Computed values

* m-hafnium dioxide, Sn_Hf–H_i complex, spin state with total moment 1 μB for defect charge 0 and 0 μB for defect charge -1, metastable form of the defect at charge 0: DD-r²SCAN (remark: one charge is never the lowest (negative U); it has rearranged away from the named sites; one vibration describes it poorly; the host also self-traps holes; such values missed their lab check) emission bandwidth at 0 K for hole capture by a center of charge -1 0.57 eV
* diamond cubic elemental silicon (#227), Se_Si–F_i complex, total magnetic moment 0 μB for q = +1 and 1 μB for q = 0: DD-r²SCAN (remark: it has rearranged away from the named sites; such values missed their lab check) PL band width W(0 K) for electron capture by the +1 state 0.02 eV, emission bandwidth at 0 K for hole capture by a center of charge 0 0.03 eV
* ordered Hf0.5Zr0.5O2 (#7), N_i, total magnetic moment 1 μB for q = 0 and 0 μB for q = -1: DD-r²SCAN (remark: one vibration describes it poorly; the host also self-traps holes; such values missed their lab check) emission bandwidth at 0 K for hole capture by a center of charge -1 0.54 eV
* β-gallia, Mg_Ga–V_Ga complex, 4-fold O-coordinated Ga site (mean distance 1.84 Å) and 6-fold O-coordinated Ga site (mean distance 2.00 Å), total magnetic moment 2 μB for q = -2 and 1 μB for q = -3, metastable configuration for q = -3: HSE (remark: the pair isn't bound at some charges; the host also self-traps holes; its two charges lie on unlike sites; such values missed their lab check) emission bandwidth at 0 K for hole capture by a center of charge -3 0.55 eV
* sapphire (aluminium oxide), Y_Al–V_O complex, total magnetic moment 0 μB for q = 0 and 1 μB for q = -1: HISS (remark: such values missed their lab check) emission bandwidth at 0 K for hole capture by a center of charge -1 0.68 eV
* rutile titania (#136), Ir_Ti, total magnetic moment 3 μB for q = +2 and 2 μB for q = +1: HISS (remark: depends on the cell's size; such values missed their lab check) PL band width W(0 K) for electron capture by the +2 state 0.58 eV
* ZrSiO4 (I41/amd), Y on Zr's site, net spin 1 μB at charge 0 and 0 μB at charge -1: DD-r²SCAN (remark: such values missed their lab check) PL band width W(0 K) for electron capture by the 0 state 0.68 eV
* zinc-blende GaAs (F-43m), Ag on Ga's site, net spin 2 μB at charge 0 and 1 μB at charge -1: DD-r²SCAN (remark: such values missed their lab check) emission bandwidth at 0 K for hole capture by a center of charge -1 0.08 eV
* sinoite (disilicon dinitride oxide), Ti_Si, spin state with total moment 2 μB for defect charge -2 and 1 μB for defect charge -3, metastable form of the defect at charge -2: r²SCAN (remark: one charge is never the lowest (negative U); a lower electronic state was found; such values missed their lab check) PL band width W(0 K) for electron capture by the -2 state 0.68 eV, emission bandwidth at 0 K for hole capture by a center of charge -3 0.59 eV
* low quartz (silicon dioxide), Ag_Si, total magnetic moment 2 μB for q = +1 and 1 μB for q = 0: DD-r²SCAN (remark: the same atoms are lower as another defect; such values missed their lab check) emission bandwidth at 0 K for hole capture by a center of charge 0 0.53 eV
* cubic boron monoarsenide, Cr_B, total magnetic moment 3 μB for q = 0 and 4 μB for q = -1: DD-r²SCAN (remark: such values missed their lab check) PL band width W(0 K) for electron capture by the 0 state 0.10 eV, emission bandwidth at 0 K for hole capture by a center of charge -1 0.12 eV
* hexagonal gallium(III) nitride, P_N–Ga_i complex, total magnetic moment 1 μB for q = +2 and 0 μB for q = +1: HSE (remark: one charge is never the lowest (negative U); such values missed their lab check) PL band width W(0 K) for electron capture by the +2 state 0.35 eV, emission bandwidth at 0 K for hole capture by a center of charge +1 0.39 eV
* rutile germanium oxide (#136), V_Ge, total magnetic moment 1 μB for q = -3 and 0 μB for q = -4: r²SCAN (remark: such values missed their lab check) PL band width W(0 K) for electron capture by the -3 state 0.49 eV, emission bandwidth at 0 K for hole capture by a center of charge -4 0.46 eV
* MgO (magnesia) (#225), Ni_Mg, total magnetic moment 1 μB for q = +1 and 2 μB for q = 0: HISS (remark: such values missed their lab check) PL band width W(0 K) for electron capture by the +1 state 0.85 eV
* 4H-SiC (P63mc), Cl on C's site next to interstitial H, on the hexagonal site of C, net spin 0 μB at charge 0 and 1 μB at charge -1: HISS (remark: a lower electronic state was found; depends on the cell's size; such values missed their lab check) emission bandwidth at 0 K for hole capture by a center of charge -1 0.44 eV
* zincite (zinc(II) oxide), Au_Zn, total magnetic moment 1 μB for q = +2 and 0 μB for q = +1: DD-r²SCAN (remark: such values missed their lab check) PL band width W(0 K) for electron capture by the +2 state 0.41 eV
* zincblende gallium(III) phosphide (#216), Pt_Ga, total magnetic moment 1 μB for q = 0 and 0 μB for q = -1: HSE (remark: the spin is unsure; a lower electronic state was found; such values missed their lab check) PL band width W(0 K) for electron capture by the 0 state 0.12 eV, emission bandwidth at 0 K for hole capture by a center of charge -1 0.14 eV
* zincblende indium(III) phosphide, Cr_In, total magnetic moment 3 μB for q = 0 and 4 μB for q = -1: DD-r²SCAN (remark: such values missed their lab check) PL band width W(0 K) for electron capture by the 0 state 0.13 eV, emission bandwidth at 0 K for hole capture by a center of charge -1 0.13 eV
* wurtzite aluminium nitride (#186), Mg_Al–V_Al complex, total magnetic moment 2 μB for q = -2 and 1 μB for q = -3: HISS (remark: the pair isn't bound at some charges; such values missed their lab check) PL band width W(0 K) for electron capture by the -2 state 0.60 eV, emission bandwidth at 0 K for hole capture by a center of charge -3 0.58 eV
* β-trisilicon tetranitride, Mg_Si–Ti_Si complex, total magnetic moment 0 μB for q = -2 and 1 μB for q = -3: HSE (remark: the pair isn't bound at some charges; such values missed their lab check) emission bandwidth at 0 K for hole capture by a center of charge -3 0.58 eV
* cubic yttrium(III) oxide, Al_Y, Y site with O coordination number 6 and average bond distance 2.28 Å, supercell moment 1 μB for charge +1, 0 μB for charge 0: HSE (remark: such values missed their lab check) PL band width W(0 K) for electron capture by the +1 state 0.56 eV